Computed values

Ca2Pd6Sb (space group C2/m), (100) surface, 9.5 Å film / v2-sregTM / D(E) averaged from about 0.2 eV below to about 0.2 eV above EF: 0.465 states/eV per atom
hafnium disilicide (space group P21/m) / vdW-DF2 / D(E) averaged from about 0.4 eV below to about 0.4 eV above EF: 0.315 states/eV per atom
Ca2Ir2GaAl (space group C2/c) / BLYP / D(E) averaged from about 0.4 eV below to about 0.4 eV above EF: 0.407 states/eV per atom
MoRh3Zn2 (space group P4/mmm), (110) surface, 8.0 Å film / HSEsol / computed E_gap: 0.0 eV
iron carbide (space group R-3c), B_C, substitution level 1/8 / DFT-PBEsol / D(E) averaged from about 0.4 eV below to about 0.4 eV above EF: 0.882 states/eV per atom / spin polarization P close to the Fermi level: -35.65 % / net spin magnetisation per cell: 42.74 Bohr magnetons / maximum atom-resolved spin moment: 1.907 Bohr magnetons
Ag1 Br6 Cs2 Cu1(100) surface (space group I4/mmm), 3.7 Å thick / SOGGA / computed direct band gap: 0.165 eV
Rb2Ag2ZrSe2Te2 (space group C2), neutral Rb vacancy, 36-atom cell, from the pure elements / r2SCAN-L (remark: doubtful: it includes the strain energy of another functional's geometry) / defect formation enthalpy ΔHf: 2.9 eV
Mg1 Se2 Te4 Zn5 (space group P3m1), neutral Mg_Se (site 2 of 2), 36-atom simulation cell / mTASK / net spin magnetisation per cell: 2 Bohr magnetons / maximum atom-resolved spin moment: 0.204 Bohr magnetons
Ge1 Si5(010) surface (space group P21/m), slab thickness 5.8 Å, H-passivated / DFT (LDA) (remark: doubtful: it includes the strain energy of another functional's geometry) / surface formation energy with respect to the bulk and H2 molecules: 0.131 J m⁻²
As2 Ga5 In1 P4 (space group C222), neutral P_Ga (site 2 of 3), 24-atom simulation cell / DFT-HSE06 / computed largest gap near EF: 0.413 eV / computed E_LUMO − E_HOMO: 0.000 eV
ScZr2N3, (10-10) film, about 11 Å thick ({211} on the underlying cubic axes) / DFT-r2SCAN / E_vac − EF: 4.0 eV
Hf2CrMn3 (space group R-3m), Re substituting for Mn, 1 in 12 / PBEsol+DMFT / maximum PM-phase persistent d-shell moment: 1.205 Bohr magnetons / max. d-shell μ_inst: 2.405 Bohr magnetons
Mg1 O3 Sn2 (space group Pmmn), neutral O_i, pure-element reservoirs, 24-atom supercell / HSE06+D3(BJ) (remark: doubtful: it includes the strain energy of another functional's geometry) / defect formation enthalpy ΔHf: -2.5 eV
Li1 N2 U1(001) surface (space group I41/amd), 13.8 Å thick / PET-OMat-S (machine-learned potential) / surface formation energy: 0.7 J m⁻²
Pd1 Te4 Y5, slab model of the (110) surface, ~13 Å thick, indexed on the ordered crystal's axes, outermost Te replaced by Se / DFT-r2SCAN / D(E) averaged from about 0.2 eV below to about 0.2 eV above EF: 0.778 states/eV per atom
La2 Pd3 Zn6(10-10) surface (space group P-62m), 13.2 Å thick / HISS / E_vac − EF: 3.6 eV
rock-salt CaO (space group Fm-3m), Au substituting for Ca, 1 in 16 / DFT-PBEsol / net spin magnetisation per cell: 1 Bohr magnetons / maximum atom-resolved spin moment: 0.406 Bohr magnetons
Al5 As1 Sb4 (space group I-4), neutral H_i, pure-element reservoirs, 40-atom supercell / r2SCAN+D4 (remark: doubtful: it includes the strain energy of another functional's geometry) / defect formation enthalpy ΔHf: 1.7 eV
Pt9 Sb1 Y2 (space group P4/mmm), Lu_Y, substitution level 1/4 / DFT-PBEsol / D(E) averaged from about 0.4 eV below to about 0.4 eV above EF: 0.499 states/eV per atom
Cu2 Ge1 Te4 Zn1 (space group I-4), Sc_Zn, substitution level 1/4 / DFT-HSE06 / computed E_LUMO − E_HOMO: 0.000 eV
Al1 Ba2 O6 Ru1 (space group Fm-3m) / PBEsol+DMFT (remark: not the ground state) / maximum PM-phase persistent d-shell moment: 2.300 Bohr magnetons / max. d-shell μ_inst: 2.625 Bohr magnetons
Ag2 Ca1 F8 Zn1 (space group C2/m) / DFT-HSE06 / D(E) averaged from about 0.4 eV below to about 0.4 eV above EF: 0.379 states/eV per atom
Ni3In (space group P63/mmc), Pt substituting for In, 1 in 6 / BEEF-vdW / D(E) averaged from about 0.4 eV below to about 0.4 eV above EF: 1.253 states/eV per atom / spin polarization P close to the Fermi level: -19.60 % / maximum atom-resolved spin moment: 0.199 Bohr magnetons
Cu2InFeSe4 (space group I-42m), (100) surface, 5.6 Å film / DFT-r2SCAN / magnetic moment: 0.4 μ_B/atom